Task: estimate the r2SCAN+rVV10 result for the (101) surface of Zn2GeTe4 [I-42m].
Answer: surface energy σ 0.40 J/m2

Q: What does r²SCAN give for the (11-20) surface of BaGe3O9Zr [No. 188]?
A: The surface energy σ is 1.23 J/m2.